First-principles data

ωB97M-V/SMD//B3LYP-D4 gives Si nitride Si-N bond cleavage by HF₂⁻ (SiF₃-N(SiH₃)₂ cluster, aqueous phase) (extra explicit waters: 4, etchant: 1 M, mechanism: associative) (remark: this method missed its lab check; the change with temperature is unreliable; ωB97M-V's Si-N barriers are far below those from measured etch rates) an effective activation Gibbs energy at 80 °C (maximum rise above the lowest preceding minimum, reactants included) of 32.5 kJ/mol and a lg(k/s⁻¹) per bond from Eyring theory at 80 °C and c(etchant) = 1 mol/L of 8.1.
ωB97M-V/SMD//B3LYP-D4 gives Si–Si bond cleavage in the silicon cluster model SiHF₂-SiH₃ by OH⁻ in the presence of N(CH₃)₄⁺ in aqueous solution (reactants plus 3 explicit H2O, preformed etchant complex conc. 1 M, associative mechanism) (remark: this method missed its lab check; the change with temperature is unreliable) an effective activation Gibbs energy at 80 °C (maximum rise above the lowest preceding minimum, reactants included) of 50.5 kJ/mol and a log₁₀(k_TST/s⁻¹) per bond (80 °C, [preassociated etchant] = 1 M) of 5.4.
ωB97M-V/SMD//B3LYP-D4 predicts that NH₃-assisted hydrolysis of the Si–H bond of the silicon cluster model Si(SiH₃)₂F-H in aqueous solution (extra explicit waters: 3, etchant: 1 M, mechanism: associative) (remark: this method missed its lab check; the change with temperature is unreliable) has an effective activation Gibbs energy at 80 °C (maximum rise above the lowest preceding minimum, reactants included) of 65.7 kJ/mol and a lg(k/s⁻¹) per bond from Eyring theory at 80 °C and c(etchant) = 1 mol/L of 3.1.
ωB97M-V/SMD//B3LYP-D4 gives the aqueous oxidation of the Si-H bond of SiF3-H by peracetic acid with HF (3 further explicit waters, etchant at 1 mol/L, its parts already together, multistep oxidation) (remark: this method missed its lab check; the change with temperature is unreliable) a ΔG‡ at 80 °C (maximum rise in G from the reactants or any prior on- or off-path minimum) of 83.0 kJ/mol and a log₁₀(k_TST/s⁻¹) per bond (80 °C, [preassociated etchant] = 1 M) of 0.6.
ωB97M-V/SMD//B3LYP-D4 predicts that aqueous-phase scission of the molybdenum–oxygen bond in MoO₂(OH)-OMoO₂OH (a molecular model for MoO₃) by HF (plus 4 explicit H2O, etchant conc. 1 M, route beginning with attachment of the incoming group to the metal) (remark: this method missed its lab check; the change with temperature is unreliable; the metal has fewer neighbors than in many solids, so may react far more easily than its film; the metal may hold too few waters; ωB97M-V's barriers on metals are below measured ones; forms with a further bridge, which can be much lower, were left out) has an effective activation Gibbs energy at 80 °C (maximum rise above the lowest preceding minimum, reactants included) of 56.0 kJ/mol and a lg(k/s⁻¹) per bond from Eyring theory at 80 °C and c(etchant) = 1 mol/L of 4.6.
ωB97M-V/SMD//B3LYP-D4 predicts that Si-Si bond cleavage in SiHF₂-SiH₃ (a cluster model of silicon) by NH₂O⁻ in aqueous solution (extra explicit waters: 3, etchant: 1 M, mechanism: associative) (remark: this method missed its lab check; the change with temperature is unreliable) has an effective activation Gibbs energy at 80 °C (maximum rise above the lowest preceding minimum, reactants included) of 50.3 kJ/mol and a lg(k/s⁻¹) per bond from Eyring theory at 80 °C and c(etchant) = 1 mol/L of 5.4.
ωB97M-V/SMD//B3LYP-D4 predicts that cleavage of Si(SiH₃)₂(OH)-H at the Si-H bond by HF in the presence of H₃O⁺ in aqueous solution, as a model of silicon (reactants plus 3 explicit H2O, preformed etchant complex conc. 1 M, associative mechanism) (remark: this method missed its lab check; the change with temperature is unreliable) has an effective activation Gibbs energy at 80 °C (maximum rise above the lowest preceding minimum, reactants included) of 76.2 kJ/mol and a log₁₀(k_TST/s⁻¹) per bond (80 °C, [preassociated etchant] = 1 M) of 1.6.
ωB97M-V/SMD//B3LYP-D4 predicts that the reaction of the OH⁻ anion with TaO(OH)₂–OTaO(OH)₂ (model compound for Ta₂O₅) that cleaves the Ta–O linkage in water (2 additional explicit water molecules, 1 M etchant, hydrolysis) (remark: this method missed its lab check; the change with temperature is unreliable; rough, as its top isn't a saddle; the metal has fewer neighbors than in many solids, so may react far more easily than its film; the metal may hold too few waters; ωB97M-V's barriers on metals are below measured ones; forms with a further bridge, which can be much lower, were left out) has an effective activation Gibbs energy at 80 °C (maximum rise above the lowest preceding minimum, reactants included) of 50.2 kJ/mol and a lg(k/s⁻¹) per bond from Eyring theory at 80 °C and c(etchant) = 1 mol/L of 5.4.
ωB97M-V/SMD//B3LYP-D4 predicts that the aqueous cleavage of the Si-Si bond of Si(SiH3)(OH)2-SiH3 (a cluster model of silicon) by HF (2 further explicit waters, etchant at 1 mol/L, associative path) (remark: this method missed its lab check; the change with temperature is unreliable) has an effective activation Gibbs energy at 80 °C (maximum rise above the lowest preceding minimum, reactants included) of 88.9 kJ/mol and a lg(k/s⁻¹) per bond from Eyring theory at 80 °C and c(etchant) = 1 mol/L of -0.3.
ωB97M-V/SMD//B3LYP-D4 predicts that the cleavage by aqueous H₃PO₄ of the Ge–N bond in a GeF₃-NHGe(OH)₃ cluster modeling the oxidized surface of germanium nitride (extra explicit waters: 3, etchant: 1 M, mechanism: associative) (remark: this method missed its lab check; the change with temperature is unreliable) has an effective activation Gibbs energy at 80 °C (maximum rise above the lowest preceding minimum, reactants included) of 60.9 kJ/mol, a lg(k/s⁻¹) per bond from Eyring theory at 80 °C and c(etchant) = 1 mol/L of 3.9, an effective activation Gibbs energy at 160 °C (maximum rise above the lowest preceding minimum, reactants included) of 60.5 kJ/mol and a lg(k/s⁻¹) per bond from Eyring theory at 160 °C and c(etchant) = 1 mol/L of 5.7.
ωB97M-V/SMD//B3LYP-D4 gives the aqueous cleavage of the Si-Si bond of SiF3-Si(GeH3)3 (a cluster model of SiGe) by OH⁻ (3 further explicit waters, etchant at 1 mol/L, associative path) (remark: this method missed its lab check; the change with temperature is unreliable) an effective activation Gibbs energy at 80 °C (maximum rise above the lowest preceding minimum, reactants included) of 51.8 kJ/mol and a lg(k/s⁻¹) per bond from Eyring theory at 80 °C and c(etchant) = 1 mol/L of 5.2.
ωB97M-V/SMD//B3LYP-D4 predicts that Si-Si bond cleavage in Si(SiH₃)F₂-SiH₃ (a cluster model of silicon) by HF₂⁻ in aqueous solution (extra explicit waters: 2, etchant: 1 M, mechanism: associative) (remark: this method missed its lab check; the change with temperature is unreliable) has an effective activation Gibbs energy at 80 °C (maximum rise above the lowest preceding minimum, reactants included) of 63.3 kJ/mol and a lg(k/s⁻¹) per bond from Eyring theory at 80 °C and c(etchant) = 1 mol/L of 3.5.
ωB97M-V/SMD//B3LYP-D4 predicts that the aqueous cleavage of the Si-O bond of SiF3-OSi(OH)3 (a cluster model of SiO2) by water (no further explicit waters, etchant at 1 mol/L, associative path) (remark: this method missed its lab check; the change with temperature is unreliable) has an effective activation Gibbs energy at 80 °C (maximum rise above the lowest preceding minimum, reactants included) of 121.3 kJ/mol, a base-10 logarithm of the per-bond Eyring rate (s⁻¹) in neat water at 80 °C of -5.1, an effective activation Gibbs energy at 160 °C (maximum rise above the lowest preceding minimum, reactants included) of 129.6 kJ/mol and a base-10 logarithm of the per-bond Eyring rate (s⁻¹) in neat water at 160 °C of -2.7.
ωB97M-V/SMD//B3LYP-D4 gives the aqueous oxidation of the Ge-Ge bond of GeH(GeH3)2-GeH3 (a cluster model of germanium) by ClO⁻ (3 further explicit waters, etchant at 1 mol/L, one-step oxidation) (remark: this method missed its lab check; the change with temperature is unreliable; only the oxidant's O transfer was searched, and its Cl transfer may be much faster; ωB97M-V's barriers for Ge and SiGe are far above those from measured etch rates) an effective activation Gibbs energy at 80 °C (maximum rise above the lowest preceding minimum, reactants included) of 134.0 kJ/mol and a lg(k/s⁻¹) per bond from Eyring theory at 80 °C and c(etchant) = 1 mol/L of -7.0.
ωB97M-V/SMD//B3LYP-D4 predicts that the reaction in which water breaks the Si-F bond of aqueous Si(OH)₃-F (associative mechanism, in pure water, 4 extra water molecules treated explicitly) (remark: this method missed its lab check; the change with temperature is unreliable) has an effective activation Gibbs energy at 80 °C (maximum rise above the lowest preceding minimum, reactants included) of 85.4 kJ/mol, a base-10 logarithm of the per-bond Eyring rate (s⁻¹) in neat water at 80 °C of 0.2, an effective activation Gibbs energy at 160 °C (maximum rise above the lowest preceding minimum, reactants included) of 102.7 kJ/mol and a base-10 logarithm of the per-bond Eyring rate (s⁻¹) in neat water at 160 °C of 0.6.
ωB97M-V/SMD//B3LYP-D4 predicts that the aqueous cleavage of the Si-N bond of Si(NH2)(OH)2-NHSiH3 (a cluster model of silicon nitride) by water (helped by NH3) (3 further explicit waters, etchant at 1 mol/L, associative path) (remark: this method missed its lab check; the change with temperature is unreliable; ωB97M-V's Si-N barriers are far below those from measured etch rates) has an effective activation Gibbs energy at 80 °C (maximum rise above the lowest preceding minimum, reactants included) of 59.9 kJ/mol and a lg(k/s⁻¹) per bond from Eyring theory at 80 °C and c(etchant) = 1 mol/L of 4.0.
ωB97M-V/SMD//B3LYP-D4 predicts that hydrolysis of SiF₃–OSiF₃ (a cluster mimicking SiO₂) at the Si–O bond promoted by H₃PO₄(aq) (extra explicit waters: 3, etchant: 1 M, mechanism: associative) (remark: this method missed its lab check; the change with temperature is unreliable) has an effective activation Gibbs energy at 80 °C (maximum rise above the lowest preceding minimum, reactants included) of 40.5 kJ/mol, a lg(k/s⁻¹) per bond from Eyring theory at 80 °C and c(etchant) = 1 mol/L of 6.9, an effective activation Gibbs energy at 160 °C (maximum rise above the lowest preceding minimum, reactants included) of 55.8 kJ/mol and a lg(k/s⁻¹) per bond from Eyring theory at 160 °C and c(etchant) = 1 mol/L of 6.2.
ωB97M-V/SMD//B3LYP-D4 predicts that aqueous Si–N cleavage of the Si(NH₂)₂F-N(SiH₃)₂ cluster model of SiN_x with water as the reactant and H₃PO₄ as the promoter (extra explicit waters: 3, etchant: 1 M, mechanism: associative) (remark: this method missed its lab check; the change with temperature is unreliable; probably overstates the barrier, as another protonated group would leave first; counts from a minimum that may not be reached; ωB97M-V's Si-N barriers are far below those from measured etch rates) has a ΔG‡ at 80 °C (maximum rise in G from the reactants or any prior on- or off-path minimum) of 38.8 kJ/mol and a ΔG‡ at 160 °C (maximum rise in G from the reactants or any prior on- or off-path minimum) of 53.2 kJ/mol.
ωB97M-V/SMD//B3LYP-D4 gives HF/HCl-induced Si–N scission in Si(CH₃)(OH)₂-NHSiH₃ (a cluster mimicking SiCN) in aqueous medium (reactants plus 3 explicit H2O, preformed etchant complex conc. 1 M, associative mechanism) (remark: this method missed its lab check; the change with temperature is unreliable; ωB97M-V's Si-N barriers are far below those from measured etch rates) an effective activation Gibbs energy at 80 °C (maximum rise above the lowest preceding minimum, reactants included) of 32.6 kJ/mol and a log₁₀(k_TST/s⁻¹) per bond (80 °C, [preassociated etchant] = 1 M) of 8.0.
ωB97M-V/SMD//B3LYP-D4 predicts that the aqueous-phase reaction of F⁻/NH₄⁺ with the low-k OSG model cluster Si(CH₃)₂(OH)–OSiH₃ that breaks the Si–O bond (reactants plus 3 explicit H2O, preformed etchant complex conc. 1 M, associative mechanism) (remark: this method missed its lab check; the change with temperature is unreliable) has an effective activation Gibbs energy at 80 °C (maximum rise above the lowest preceding minimum, reactants included) of 84.5 kJ/mol and a log₁₀(k_TST/s⁻¹) per bond (80 °C, [preassociated etchant] = 1 M) of 0.4.
ωB97M-V/SMD//B3LYP-D4 gives the cleavage by aqueous HF of the Ti–N bond in a TiF₃-NH₂ cluster modeling the oxidized surface of titanium nitride (plus 3 explicit H2O, etchant conc. 1 M, route beginning with attachment of the incoming group to the metal) (remark: this method missed its lab check; the change with temperature is unreliable; the metal has fewer neighbors than in many solids, so may react far more easily than its film; the metal may hold too few waters; ωB97M-V's barriers on metals are below measured ones) an effective activation Gibbs energy at 80 °C (maximum rise above the lowest preceding minimum, reactants included) of 63.8 kJ/mol and a lg(k/s⁻¹) per bond from Eyring theory at 80 °C and c(etchant) = 1 mol/L of 3.4.
ωB97M-V/SMD//B3LYP-D4 gives Si nitride Si-N bond cleavage by OH⁻ (Si(OH)₃-NHSi(NH₂)₃ cluster, aqueous phase) (extra explicit waters: 3, etchant: 1 M, mechanism: associative) (remark: this method missed its lab check; the change with temperature is unreliable; ωB97M-V's Si-N barriers are far below those from measured etch rates) an effective activation Gibbs energy at 80 °C (maximum rise above the lowest preceding minimum, reactants included) of 67.3 kJ/mol and a lg(k/s⁻¹) per bond from Eyring theory at 80 °C and c(etchant) = 1 mol/L of 2.9.
ωB97M-V/SMD//B3LYP-D4 gives the aqueous cleavage of the Si-O bond of Si(C(CH3)3)(CH3)2-OSiH3 (a cluster model of a silylated oxide or low-k film) by HF2⁻ (reactants plus 3 explicit H2O, etchant conc. 1 M, direct non-adduct route) (remark: this method missed its lab check; the change with temperature is unreliable) an effective activation Gibbs energy at 80 °C (maximum rise above the lowest preceding minimum, reactants included) of 106.1 kJ/mol and a lg(k/s⁻¹) per bond from Eyring theory at 80 °C and c(etchant) = 1 mol/L of -2.8.
ωB97M-V/SMD//B3LYP-D4 predicts that the aqueous cleavage of the Si-O bond of Si(OSiH3)(OH)2-OSiH3 (a cluster model of SiO2) by water (no further explicit waters, etchant at 1 mol/L, associative path) (remark: this method missed its lab check; the change with temperature is unreliable) has an effective activation Gibbs energy at 80 °C (maximum rise above the lowest preceding minimum, reactants included) of 149.6 kJ/mol, a base-10 logarithm of the per-bond Eyring rate (s⁻¹) in neat water at 80 °C of -9.3, an effective activation Gibbs energy at 160 °C (maximum rise above the lowest preceding minimum, reactants included) of 158.8 kJ/mol and a base-10 logarithm of the per-bond Eyring rate (s⁻¹) in neat water at 160 °C of -6.2.